Computed values

Li3CuS2 (space group Ibam) by hybrid DFT (HSE06) => calculated minimum direct energy gap 3.10 eV
Ho4OsZn3 (space group Im-3m), compare: mixture by LDA against the same mixture => LDA energy relative to the mixture of competing phases 25 meV/atom
FeSb2O6 (space group P42/mnm) by r2SCAN+U (remark: the magnetic order is undecided) => largest site-resolved magnetic moment 3.47 Bohr magnetons, μ_0M_s 0.00 T, magnitude of the spin polarisation of the Fermi-level density of states 0.0 %, energy advantage of parallel spin alignment over the best alternative arrangement -4 meV per magnetic atom
Mn₂Br₃Cl (space group P2₁) by r2SCAN+U+rVV10 => largest site-resolved magnetic moment 4.49 Bohr magnetons, μ_0M_s 0.00 T, energy advantage of parallel spin alignment over the best alternative arrangement -29 meV per magnetic atom
AuCl₃ (space group P2₁/c) by r2SCAN+D4 => calculated density 4.75 g/cm3, signed distance to the hull of all other phases (positive above) -88 meV/atom [expt.: density = 4.7 g/cm³ (monoclinic, 298 K)]
W₃Ti (space group P4/mmm) by DFT (r2SCAN) => volume per atom 15.8 Å^3/atom
AlNaPo₂ (space group I4/mcm) by HSEsol => formation enthalpy -0.60 eV/atom
K₂Te₅ (space group Cmcm) by r2SCAN+rVV10 => net magnetization 0.00 Bohr magnetons per atom
AlOsSi (space group P2₁3) by DFT-PBE => formation enthalpy -0.18 eV/atom
PtCs₃I (space group R3c) by hybrid DFT (HSE06) => calculated Eg 1.67 eV
Np₄Se₇S₃ (space group Pm) by DFT (r2SCAN) (remark: the magnetic order is undecided) => largest site-resolved magnetic moment 3.55 Bohr magnetons, μ_0M_s 0.52 T, magnitude of the spin polarisation of the Fermi-level density of states 83 %, energy advantage of parallel spin alignment over the best alternative arrangement 4 meV per magnetic atom
CoO (space group P63/mmc), u: 7.2, double counting: following, kelvin: 600 by PBEsol+DMFT at 600 K with U = 7.2 eV => magnetic-ion contribution to the states at the poorer edge of the DMFT gap (0 if there is no gap or a wide band sets it) 0.0 %
tetragonal double perovskite IrCoSr₂O₆ by DFT (r2SCAN) => volume per atom 12.0 Å^3/atom
TlAgS (space group P213) by r2SCAN+rVV10 => formation enthalpy -0.24 eV/atom [expt.: TlAgS (phase not stated): formation enthalpy = -72.9 kJ/mol (298 K, EMF)]
ScLiSi (space group P6̄2m) by DFT (r2SCAN) => B0 72 GPa
K5Co2Fe3O10 (space group I-42d) by r2SCAN linear response, mean field => molecular-field Néel point from a linear-response calculation 1376 K